First-principles data

K₂CN₂ [#12] / r2SCAN shifted to the HSE06 gap / refractive index n along [010] at λ = 589 nm 1.55 / RI at 589 nm (vibration direction 26° from a) 1.57 / principal refractive index at 589 nm (axis inclined 44° to c) 2.02
PbGaIO₆ [#149] / r2SCAN shifted to the HSE06 gap / n(E ⊥ c) at 589 nm 2.05 / index of refraction along c at a wavelength of 589 nm 2.09
C₃H₇N₃O₄S [#14] / r2SCAN+rVV10 shifted to the HSE06 gap / principal refractive index at 589 nm (axis inclined 49° to c) 1.59 / refractive index n along [010] at λ = 589 nm 1.64 / RI at 589 nm (vibration direction 31° from a) 1.68
CsLi6NbO6 [R-3m] / r2SCAN shifted to the HSE06 gap / n(E ⊥ c) at 589 nm 1.94 / index of refraction along c at a wavelength of 589 nm 1.90
CClF₃ [#36] / r2SCAN+rVV10 shifted to the HSE06 gap / index of refraction for a-polarized light (589 nm) 1.43 / refractive index n along [010] at λ = 589 nm 1.55 / index of refraction along c at a wavelength of 589 nm 1.45
Ac(NO₃)₂Br [#15] / r2SCAN shifted to the HSE06 gap / refractive index n along [010] at λ = 589 nm 1.78 / RI at 589 nm (vibration direction 40° from a) 1.79 / principal refractive index at 589 nm (axis inclined 35° to c) 1.83
FeNbO₃F [#11] / r2SCAN+U shifted to the HSE06 gap / refractive index n at 589 nm for polarisation normal to (100) 2.02 / refractive index n along [010] at λ = 589 nm 2.08 / index of refraction along c at a wavelength of 589 nm 2.21
FrPH₄ [#63] / r2SCAN shifted to the HSE06 gap / index of refraction for a-polarized light (589 nm) 1.71 / refractive index n along [010] at λ = 589 nm 1.71 / index of refraction along c at a wavelength of 589 nm 1.83
BiScBr₆ [#5] / r2SCAN shifted to the HSE06 gap + SOC / n(589 nm, E ⊥ ab) 2.19 / index of refraction for a-polarized light (589 nm) 2.31 / refractive index n along [010] at λ = 589 nm 2.32
Pb(VO)₂(PO₄)₂ [#14] / r2SCAN+U shifted to the HSE06 gap / principal refractive index at 589 nm (axis inclined 39° to c) 1.86 / refractive index n along [010] at λ = 589 nm 1.95 / RI at 589 nm (vibration direction 39° from a) 1.96
Cs₂Np₂VSe₆ [#12] / r2SCAN+rVV10 shifted to the HSE06 gap / n(589 nm, E ⊥ ab) 2.26 / index of refraction for a-polarized light (589 nm) 2.90 / refractive index n along [010] at λ = 589 nm 3.19
RbBa₂(N₃)₅ [#13] / r2SCAN shifted to the HSE06 gap / RI at 589 nm (vibration direction 14° from a) 1.78 / refractive index n along [010] at λ = 589 nm 1.98 / principal refractive index at 589 nm (axis inclined 22° to c) 1.99